First-principles data

NaCo2TeO6 in Fdd2 | r2SCAN+U | calculated band gap: 2.6 eV
cubic CoCsCl₃ in Pm3̄m, cubic, element: Co | PBEsol+U+V (U and V by linear response) | largest moment of an atom by PBEsol+U+V: 2.69 μB
monoclinic FeBrF in C2/m, monoclinic | r2SCAN+rVV10 | largest atomic moment: 3.39 μB | magnetisation: 0.00 T | lead of parallel spins over the best other order: -3 meV per magnetic atom
tetragonal Co₂SrGe₂ in I4/mmm, tetragonal | DFT (r2SCAN) | density: 6.68 g/cm³